compound & symmetry & case & functional & remark & result & lab value \\
\hline
Co9AgCu2 & P-1, No. 2 & P-1 order with 67% unlike pairs & MACE-MPA-0 (machine-learned potential) & - & heat of formation 0.20 eV per atom & - \\
MgCdSe2 & I-42d, No. 122 & - & TM & - & calculated VBM–CBM gap 1.83 eV & - \\
Be4FeGe & F-43m & on the lattice of Be4FeSi & AM05 & - & incompressibility 211 GPa & - \\
C6H4BrPO2 & P1, No. 1 & at 2 GPa & rVV10 & - & calculated smallest direct gap 2.636 eV & - \\
Co3PdNi4 & C2/m, No. 12 & at 2.5 GPa & PBEsol & - & length of lattice vector a 7.913 Å; unit-cell parameter b 3.487 Å; c-axis length 7.000 Å; calculated density 9.915 g/cm³; average nearest-neighbor distance ⟨d_NN⟩ 2.424 Å; minimum distance from Co to its nearest neighbors 2.402 Å & - \\
PbBiSbB2O7 & R3, No. 146 & - & PBEsol & - & heat of formation -1.77 eV per atom & - \\
BaMoO4 & I41/amd & - & PBEsol & - & heat of formation -2.61 eV per atom & BaMoO4 (I41/a): formation enthalpy = -373.8 kcal/mol (298 K) \\
RuGa2 & Fddd, No. 70 & +1% biaxial strain in the (001) plane, other dimensions held & MS1 & - & E_strain 4.296 meV per atom; average in-plane stress (σ_xx + σ_yy)/2 (tensile > 0) 3.387 GPa & - \\
RbMgCuTe2 & I-4m2, No. 119 & - & SCAN & - & calculated VBM–CBM gap 1.93 eV & - \\
SrNi2O3 & Cmmm, No. 65 & - & HSE06 & - & maximum local spin moment 0.001 Bohr magnetons & - \\
FeIn3 & P42/mnm, No. 136 & - & HSEsol & doubtful: a missing or small moment may come from starting with too little spin, or none & calculated smallest direct gap 0.889 eV & - \\
GeTiSe3 & R-3, No. 148 & at 1.5 GPa & HSE06+D3(BJ) & doubtful: a missing or small moment may come from starting with too little spin, or none & calculated VBM–CBM gap 0.00 eV & - \\
NaSbTe2 & C2/c, No. 15 & - & PBEsol & - & minimum optical phonon frequency ω_min at the Γ point (imaginary modes negative) 29.98 cm-1 & - \\
C2H5PO2 & P1, No. 1 & at 4 GPa & rVV10 & - & calculated density 1.890 g/cm³; average nearest-neighbor distance ⟨d_NN⟩ 1.272 Å; avg. NN distance at the P site (3 neighbors) 1.404 Å & - \\
UAuSb2 & P4/nmm & - & BEEF-vdW & not the ground state & heat of formation -0.33 eV per atom & - \\
Fe3In2 & R-3m, No. 166 & - & PBEsol & - & net spin moment 1.17 Bohr magnetons per atom & - \\